Simulation summary

1. Fe₃GaSi₂ [No. 191], (0001)-plane biaxial strain: -0.8%: HSE03 magnetic moment per atom 0.00 μB/atom
2. Zr₂Ta₂CoIrSi₄ [No. 21]: BEEF-vdW magnetic moment per atom 0.13 μB/atom
3. Hf3Mn2In [Cmmm], on the lattice of Hf3Ti2In: r²SCAN magnetic moment per atom 0.91 μB/atom
4. ScIrCoO₆ [No. 149], constrained to the LaIrCoO₆ lattice: HSE06 magnetic moment per atom 0.33 μB/atom
5. Mn₂GeSe₄ [No. 121]: PBEsol magnetic moment per atom 0.00 μB/atom
6. BeMn3Se4 [Cm]: HSEsol magnetic moment per atom 0.00 μB/atom
7. CrAl2ScN [P4/mmm]: PBEsol (remark: doubtful) magnetic moment per atom 0.10 μB/atom
8. FeGa [No. 191]: HSE06 magnetic moment per atom 1.22 μB/atom
9. Na₂AuCoO₄ [No. 8], (100)-plane biaxial strain: +1.5%: PBEsol (remark: doubtful: it relaxed to a cell whose proportions differ from the given one's by over 8%) magnetic moment per atom 0.00 μB/atom
10. Mg₃Mn₃Se₄Te₂ [No. 156]: HSE12 (remark: not the ground state) magnetic moment per atom 1.25 μB/atom
11. Cr₂GaC (chromium gallium carbide) [No. 12]: rev-vdW-DF2 magnetic moment per atom 0.39 μB/atom
12. Gd₃ScN [No. 221]: sX-LDA magnetic moment per atom 5.19 μB/atom
13. VO₃ [No. 182]: PBEsol magnetic moment per atom 0.25 μB/atom
14. NbFePtPd [No. 119], constrained to the VFePtPd lattice: LDA (VWN) magnetic moment per atom 0.43 μB/atom
15. FrFeF₆ [No. 148]: r²SCAN magnetic moment per atom 0.38 μB/atom
16. InMnP [P4/nmm], on the lattice of MgMnP: r²SCAN magnetic moment per atom 0.49 μB/atom